Simulation summary

AuCd-type MoIr was studied in MS1, where its energy of formation equals -0.34 eV per atom.

NiBi2 (No. 12) (uniaxial strain ∥ [001]: +2.4%, transverse dimensions constant) was studied in r2SCAN (remark: without LO-TO splitting), where its top optical phonon equals 212 cm⁻¹.

Within r2SCAN+D3(BJ)-ATM, Ag2Al2Se3Te (C2) (remark: doubtful: it includes the strain energy of another functional's geometry) is found to have an energy of formation of -0.63 eV per atom.

Within PBEsol, GaAl6As5Sb2 (No. 160) is found to have an energy of formation of -0.30 eV per atom.